First-principles data

According to TASK on r²SCAN+rVV10 geometries, a shorted capacitor of wurtzite Al0.67Sc0.33N (0001) on Pt(111) and under Zr-ended ZrN(111) (8 cation planes thick, ordered alloy with zigzag chains of the rarer cation, fcc Pt and rock-salt ZrN strained to fit the film, abrupt single-domain model, polarized toward the top interface) (remark: not checked against measurements) has an electric field in the film perpendicular to the interfaces (positive in the polarisation direction) of -8.5 MV/cm.
According to G0W0@ωB97X-D3(BJ)//ωB97X-D3(BJ), gaseous PMe2(OSiMe3) (name: dimethyl(trimethylsiloxy)phosphine) (remark: not checked against measurements) has an ionisation energy of occupied level 15, counted from the highest, degenerate levels grouped of 22.2 eV, an ionisation energy of occupied level 16, counted from the highest, degenerate levels grouped of 22.9 eV, an ionisation energy of occupied level 17, counted from the highest, degenerate levels grouped of 23.6 eV and an ionisation energy of occupied level 18, counted from the highest, degenerate levels grouped of 30.4 eV.
At the rev-vdW-DF2 level, the band of the C-C stretch of CH bonded to two C and two Mo (mixed with the bend of CH bonded to two C and three Mo; bend of CH bonded to two C and two Mo; one mode per cell) at the reacting site after the step Pt(MeCp)Me3 → Pt(MeCp)Me2* + Me* on uncovered (110) face of molybdenum (1.1 nm² supercell) (remark: such values missed their lab check in r2SCAN+rVV10; other bonds also changed, which the equation doesn't show; the product may have lower forms) shows an ω_harm of 860 cm-1.
At the ωB97M-V//ωB97X-D3(BJ) level, the gas-phase dissociative ionization e⁻ + Ru(acac)2(cod) → Ru(acac)(cod)⁺ + acac + 2 e⁻ (acac: acetylacetonato, cod: 1,5-cyclooctadiene) (remark: not checked against measurements) shows a thermochemical onset at 0 K of 9.47 eV.
At the rev-vdW-DF2//r²SCAN+rVV10 level, the ligand transfer F* + Si(CH3)3(OCH3) → OCH3* + SiF(CH3)3, which hands OCH3 to a top Al atom (originally bonded to 3 O and 3 F) on fluorinated α-phase Al2O3(0001) with 15.3 F per square nanometre (surface unit cell of 1.37 nm²) (remark: not checked against measurements; a surface atom is also pulled from its site) shows a reaction energy before product desorption, relative to the separated reactants of 1.19 eV.
At the TASK on r²SCAN geometries level, β-Ga2O3 (C2/m) with Nb on 1.67% of the Ga sites (6.3×10²⁰ cm⁻³) (periodic array of neutral dopants, site beside 6 O, at the undoped r2SCAN lattice, site symmetry m, no spin-orbit coupling) (remark: not checked against measurements; one dopant per cell can't show mixed charge states; dopant states pin the Fermi level, so the carrier count is an estimate) shows a n/N_D of 0.48.
At the r2SCAN level, substitutional Mg on the Pt site in cubic PtAl2 (platinum dialuminide) (Fm-3m) (remark: not checked against measurements) shows a dissolution energy of Mg with elemental bulk Mg and Pt as reference states of 4.19 eV.
At the LAK on r²SCAN geometries level, α-Ga2O3 (R-3c) containing 1.3×10²¹ cm⁻³ substitutional Ge on Ga sites (3.12% site fraction) (periodically doped with neutral impurities, r2SCAN cell parameters from before doping, excluding SOC) (remark: not checked against measurements) shows an rms electron–impurity matrix element times supercell volume at momentum transfer 0.70 Å⁻¹, 1.31 eV from the band edge of 62 eV Å³.
According to optB88-vdW//rev-vdW-DF2, the splitting of surface-bound CH3CH2OH into surface-bound CH2CH2OH and H on the ruthenium (0001) surface already carrying 1.9 cyclopentadienyl ligands per square nanometer (1.59 nm² surface supercell) (remark: the same calculation in rev-vdW-DF2 missed its lab check on clean surfaces' barriers) has a forward activation barrier from the adsorbed reactant of 0.86 eV and a reverse barrier referenced to the products adsorbed separately of 0.92 eV.
According to HSE06 on r²SCAN+rVV10 geometries, wurtzite GaN co-doped with Be (25% of cation sites) and Si (25% of cation sites) (σ = 0, single SQS configuration, Ga24Be12Si12N48) (remark: this method missed its lab check) has a calculated band gap (counting any defect levels) of 4.08 eV.
At the transition-state theory on r²SCAN+rVV10 level, the etch step (*Si)3Si(OH) + HCl(g) → (*Si)3SiCl + H2O(g) (HCl replacing OH) on OH-passivated Si(111) with one OH per outermost Si atom (1.15 nm² supercell) (remark: this method missed its lab check on barriers; a higher saddle may lie on the way; the saddle covers only a later part of the step) shows a base-10 logarithm of the first-order rate constant in s⁻¹ for reaction of the adsorbed reactant at 25 °C of 1.1, a base-10 logarithm of the first-order rate constant in s⁻¹ for reaction of the adsorbed reactant at 250 °C of 6.1 and a base-10 logarithm of the first-order rate constant in s⁻¹ for reaction of the adsorbed reactant at 600 °C of 8.8.
At the CCSD(T)//PBE0-D3(BJ) level, the gas-phase reaction CrCp2 + NH3 → CrCp(NH2) + CpH (remark: not checked against measurements; a ground state's spin is unsure; the program warned about an electronic state) shows a ΔH_rxn at 298 K of 145.5 kJ/mol.
At the PBEsol on r²SCAN+rVV10 geometries level, a shorted metal-ferroelectric-metal structure of Pca2_1 ZrO2(001) with Ti-terminated TiN(111) as top and bottom electrodes (10 cation layers, rock-salt TiN strained to match the film, abrupt interfaces, single domain, polarization referenced to cubic fluorite) (remark: the same calculation in HSE06 missed its lab check; a band edge is near the Fermi level in r2SCAN+rVV10, so carriers may spill into the film; electrons in the film probably pin an interface's barrier) shows a φ_Bn at the interface where P points from the electrode into the film of 0.77 eV, an E_C − E_F at the interface that the polarisation points towards of 0.21 eV, a hole injection barrier at the electrode from which the polarization points away of 3.10 eV and a p-type SBH (polarization into the interface) of 3.65 eV.
According to r²SCAN+rVV10//rev-vdW-DF2, the reaction Ir(CH2CHCHCH2)(Cp)* → Ir(cyclo[CCHCHCHCH])(CH2CHCHCH2)* + H* on Ir(100) (remark: the same calculation in rev-vdW-DF2 missed its lab check) has a forward activation barrier from the adsorbed reactant of 0.72 eV and an energy of the activated complex relative to the reactant in the gas phase of -1.17 eV.
According to r2SCAN, the 12 O atoms (those within 4 Å of the defect) at an O vacancy holding one H (charge +1; as H on metal; the missing O was bonded to 3 In; nearest metals In at 1.7 Å, In at 2.0 Å, In at 3.3 Å, Zn at 3.5 Å and In at 3.6 Å) in amorphous In-Zn-O with In:Zn = 2:1 (remark: not checked against measurements; a learned potential made the glass; includes a lasting rearrangement of the glass; without the cell's charged background, about 0.2 eV higher per unit of positive charge) has an average O 1s XPS binding-energy shift (initial-state approximation, referenced to the same atoms without the defect) of -0.17 eV.
At the PBEsol + Landauer transport level, the (44-83) twin boundary in WC-type TaN (remark: the same calculation in r2SCAN missed its lab check on pure metals' clean boundaries; a lower structure may exist; sensitive to the cell, as the crystal has few channels; its magnetic state is unsure) shows a spin-up specific resistance of 79.3 fΩ m² and a spin-down specific resistance of 79.3 fΩ m².